Simulation summary

| Formula | Space group | Case | Method | Remark | Result |
|---|---|---|---|---|---|
| N2O on Mo(110) with preadsorbed ethylbenzene (1.7 molecules/nm²) | - | 1.75 nm² cell, PhEt: ethylbenzene | rev-vdW-DF2 | it may split as it lands; the search may have missed a lower arrangement of the layer | q_ads (Bader) -1.72 e; work-function difference between the surface with and without the adsorbate 0.15 eV; highest harmonic vibrational frequency of the adsorbate 1080 cm-1 |
| Ta2O5 (amorphous) | - | reaction Ta-O + H2S → Ta-SH + H-O of one molecule with one Ta-O bond, mean from a sample of 2 typical bonds | PBE0-D3(BJ) on r2SCAN+rVV10 geometries | barely checked against measurements; a learned potential made the glass; probably about 0.2 eV too low, to judge by coupled cluster on molecules; the search is unsure in glasses with a metal; many such bonds gave no path; the molecule may have easier ways to react; at some sites the attacked bond doesn't fully break | E(TS) − E(free molecule) − E(empty glass) 2.32 eV |
| amorphous 4:1:1 indium-gallium-zinc oxide | - | In atom (bonded to 5 O; 3.96 Å from the defect) at interstitial H (charge -1; as H on metal; nearest metals Ga at 1.6 Å, Zn at 1.8 Å, In at 2.5 Å, Zn at 2.7 Å and Ga at 3.1 Å) | r2SCAN | such values missed their lab check, which had only other elements; a learned potential made the glass; usually not the lowest form at this charge; includes a lasting rearrangement of the glass | ¹¹⁵In NQCC (C_Q) 252 MHz; η_Q 0.37 |
| monoclinic HfO2 | P2_1/c | C(O)-In(Hf) complex, net charge +3, at the O lattice position having 3 Hf atoms 2.04 to 2.14 Å away | r2SCAN | such values missed their lab check | initial-state O 1s BE shift vs. pristine bulk (one atom, 2.1 Å from defect center) 2.12 eV; initial-state O 1s BE shift vs. pristine bulk (one atom, 2.2 Å from defect center) 1.66 eV; initial-state O 1s BE shift vs. pristine bulk (one atom, 2.3 Å from defect center) 0.29 eV; initial-state O 1s BE shift vs. pristine bulk (one atom, 2.4 Å from defect center) 1.67 eV; initial-state O 1s BE shift vs. pristine bulk (one atom, 2.5 Å from defect center) 0.52 eV; initial-state O 1s BE shift vs. pristine bulk (one atom, 2.8 Å from defect center) 1.50 eV |
| amorphous 2:3:1 indium-gallium-zinc oxide | - | In atom (bonded to 6 O; 2.69 Å from the defect) at interstitial H (charge -1; as a hydroxyl; nearest metals Ga at 2.3 Å, In at 2.7 Å, In at 2.8 Å, In at 3.1 Å and Ga at 3.2 Å) | r2SCAN | not checked against measurements; a learned potential made the glass; it may ionize in a larger cell; metals trap two of the electrons, and in HSE06 such forms are almost never as stable as charge +1; without the cell's charged background, about 0.2 eV higher per unit of positive charge; with the core hole its sign may differ | initial-state In 1s core-level shift (CLS) from the mean In binding energy in the defect-free film 0.01 eV; ΔE_B(In 1s, initial state) with respect to the same site in the defect-free cell 0.38 eV |
| Ge dangling bond with two Ge and one O back bonds near the Ge(001)/HfO2 interface | - | 0.4 Å into the Ge from interface 2, the lower (001) face of Ge against HfO2, total charge 0, reaction: Ge-H + H′2 → Ge-H′ + HH′ | RPBE | one path at one site in one model; an end point may not be fully relaxed; more than one step, with one saddle converged; not checked against measurements | energy of the transition state with respect to a lone neutral passivated site and a free H2 molecule 1.43 eV |
| reaction AlH(Me-amd)* → Al(Me-amd)* + H* on Al/Cu-terminated θ-CuAl2(101) | - | Me-amd: N,N'-dimethylacetamidinate | optB88-vdW//rev-vdW-DF2 | the same calculation in rev-vdW-DF2 missed its lab check | transition-state energy relative to the adsorbed reactant 0.36 eV |
| the aqueous cleavage of the Ge-O bond of GeH3-OH by acid hydrolysis with H3O⁺ | - | 3 further explicit waters, etchant at 1 mol/L, associative path | DLPNO-CCSD(T)/CBS//B3LYP-D4 plus ωB97M-V/SMD solvation | this method missed its lab check | largest free energy barrier at 25 °C measured from the reactants or any preceding minimum 38.8 kJ/mol; log10 of the Eyring rate constant per bond (s⁻¹) at 25 °C and 1 M etchant 6.0 |
| the reaction Mo(N(CH3)2)4(NH3)* → Mo(N(CH3)2)4* + NH3* on Mo/N-terminated β-Mo2N(001) | - | - | harmonic transition-state theory on optB88-vdW//rev-vdW-DF2 | the same calculation in rev-vdW-DF2 missed its lab check on barriers; the barrier may be far too high, as the path may not begin at the reactant's lowest pose; no saddle, as the path falls straight to the products; further bonds break past the saddle | lg(k_fwd/s⁻¹) at 200 °C 10.1; lg(k_fwd/s⁻¹) at 300 °C 10.7; lg(k_fwd/s⁻¹) at 400 °C 11.0 |
| hydroxylated (0001) slab of wurtzite ZnO (bridging OH: 5.6 nm⁻²) | - | surface Zn atom (bonded to 4 O, and to O of the adsorbate; 1.2 Å below the adsorbate-free surface's top heavy atom; one of 2 alike) beside intact adsorbed hexafluoroacetylacetone (enol), θ = 0.92 nm⁻² | PBEsol ΔSCF on r2SCAN+rVV10 geometries | its lab check passed, but had no case like this; the slab has an unscreened polarization field; the slab's own field lowers the top's lines by roughly 0.2 eV against the substrate's; a bond of the surface opens | XPS chemical shift of Zn 2p3/2 from the substrate component 0.12 eV |
| bare Al(111) surface | - | reaction Cu(acac)2 → Cu(acac)* + acac* (dissociative adsorption), 1.10 nm² supercell | rev-vdW-DF2//r2SCAN+rVV10 | r2SCAN+rVV10 missed its lab check on barriers; a barrierless path may exist; a higher saddle may lie on the way; crowded by its periodic images; the saddle covers only a later part of the step; the saddle covers only part of the step | backward reaction barrier 0.52 eV |
| bare Ru(0001) surface | - | band of the Mo-O stretch of O bonded to Mo and Ru (one mode per cell) at the reacting site after the step MoO2Cl* → MoO2* + Cl* (earlier: MoO2Cl2 dissociates at its bond to Cl), 1.0 nm² surface cell | r2SCAN+rVV10 | not checked against measurements; the product may have lower forms | infrared intensity per cell for polarization perpendicular to the surface 0.2 km/mol |